compound	symmetry	theory	result
cubic In12AgSr4	Im-3m	r²SCAN	shear modulus G 20.9 GPa; modulus of elasticity 53.5 GPa; Poisson ratio (ν) 0.28; ρ 6.50 g/cc; K 40.4 GPa; universal anisotropic index 0.01
LaAgZnGe2	I-4m2	r²SCAN	volume-normalized absorption cross section of a small nanosphere in water (400–700 nm) 12 μm²/μm³; volume-normalized absorption cross section of a small nanosphere in water (700–1350 nm) 6.2 μm²/μm³
Y2Sc2Ga2O	I4/mmm	r²SCAN	plasmonic figure of merit −ε′/ε″ at 633 nm 0.04; percentage of solar radiation absorbed by an opaque slab 47 %; luminous transmittance of a 10 nm thick film 34 %; hyperbolic spectral bandwidth Δ(ħω) 0.00 eV; mean imaginary part of the interband dielectric function from 800 to 2500 nm 31
cubic ZnRhCoNb	F-43m	r²SCAN	average spin moment m_s per Co site including the moments it induces 1.29 μ_B
orthorhombic IrTiSc	Pnma	r²SCAN	mean imaginary part of the interband dielectric function from 800 to 2500 nm 27
tetragonal ZnAgMg6	I4/mmm	r²SCAN	per-atom electron population of the occupied Ag(4d) states 9.9; Ag 4d-band center vs. E_F (occupied states) -5.64 eV; per-atom electron population of the occupied Zn(3d) states 10; Zn 3d-band center vs. E_F (occupied states) -7.73 eV
tetragonal Ir2RuFe	P4/mmm	r²SCAN	calculated E_g 0.00 eV
La3UO7	Cmcm	r2SCAN+U	per-atom electron population of the occupied U(5f) states 2.6; U 5f-band center vs. VBM (occupied states) -1.65 eV; per-atom electron population of the occupied O(2p) states 4.7; O 2p-band center vs. VBM (occupied states) -2.80 eV